Formula	Symmetry	System	Theory	T_C (linear response) [K]
monoclinic OsCrCa2O6	P2_1/c	transition: Curie	r2SCAN linear response, Monte Carlo	388
cubic Cr4PdCuS8	F-43m	-	r2SCAN linear response, Monte Carlo	419